At the r2SCAN+rVV10 on rev-vdW-DF2 geometries level, an ordered monolayer of the phosphonic acid C11H26NO3P (R-PO(OH)2 → RPO3H* + ½ H2, R = 11-aminoundecyl) on clean Ir(111) (5.24 × 10¹⁴ molecules/cm², 1 per cell) (remark: this kind of calculation missed its lab check; such changes were mostly too negative) shows a ΔWF upon coating of -3.02 eV. According to rev-vdW-DF2, an ordered monolayer of the amine C6H7N (R-NH2 → RNH2*, R = phenyl) on uncoated AlN(10$\bar{1}$0) substrate (4.32 × 10¹⁴ molecules/cm², 2 per cell) (remark: this kind of calculation missed its lab check; such changes were mostly too negative; protons moved, so the layer isn't quite the equation's product) has a coating-induced work function change Δφ from the vacuum level shift under flat-band conditions of -0.47 eV. According to r2SCAN+rVV10 on rev-vdW-DF2 geometries, an ordered monolayer of the phosphonic acid C11H25O4P (R-PO(OH)2 → RPO3H* + H*, R = 11-hydroxyundecyl, H* on a surface anion) on rutile SnO$_{2}$, clean (110) surface (4.66 × 10¹⁴ molecules/cm², 2 per cell) (remark: this kind of calculation missed its lab check; sensitive to the slab's thickness; such changes were mostly too negative; not every molecule is bonded to the surface; a proton has passed between the heads, so the equation gives their average form) has a coating-induced work function change Δφ from the vacuum level shift under flat-band conditions of -1.06 eV. According to optB88-vdW on rev-vdW-DF2 geometries, an ordered monolayer of the alkyne C14H26 (R-C≡CH → RCC* + ½ H2, R = dodecyl) on clean Pt(111) (4.28 × 10¹⁴ molecules/cm², 2 per cell) (remark: this kind of calculation missed its lab check; such changes were mostly too negative; noisy by about 0.05 eV) has a ΔWF upon coating of -2.45 eV. According to rev-vdW-DF2, an ordered monolayer of the amine C10H6F17N (R-NH2 → RNH2*, R = 1H,1H,2H,2H-perfluorodecyl) on bare monoclinic ZrO$_{2}$(001) substrate (3.73 × 10¹⁴ molecules/cm², 1 per cell) (remark: this kind of calculation missed its lab check; such changes were mostly too negative; the surface may rebuild to a lower form) has a coating-induced work function change Δφ from the vacuum level shift under flat-band conditions of -1.41 eV. According to optB88-vdW on rev-vdW-DF2 geometries, an ordered monolayer of the carboxylic acid C13H26O2 (R-COOH → RCOO* + ½ H2, R = dodecyl) on clean Ti(0001) (4.49 × 10¹⁴ molecules/cm², 1 per cell) (remark: this kind of calculation missed its lab check; r2SCAN+rVV10's magnetism here may be an artefact; such changes were mostly too negative; noisy by about 0.05 eV; a carboxylate has bent over, and binds through its carbon too; without spin, though the layer may be magnetic) has a ΔWF upon coating of -1.39 eV. At the BEEF-vdW on rev-vdW-DF2 geometries level, an ordered monolayer of the alcohol C12H26O (R-OH → RO* + ½ H2, R = dodecyl) on clean Cu(100) (4.51 × 10¹⁴ molecules/cm², 2 per cell) (remark: this kind of calculation missed its lab check; such changes were mostly too negative) shows a ΔWF upon coating of -0.98 eV. According to r2SCAN+rVV10 on rev-vdW-DF2 geometries, an ordered monolayer of the alkyne C6H10 (R-C≡CH → RCC* + ½ H2, R = butyl) on uncoated RuAl(110) substrate (3.19 × 10¹⁴ molecules/cm², 2 per cell) (remark: this kind of calculation missed its lab check; r2SCAN+rVV10's magnetism here may be an artefact; such changes were mostly too negative) has a ΔWF upon coating of -1.22 eV.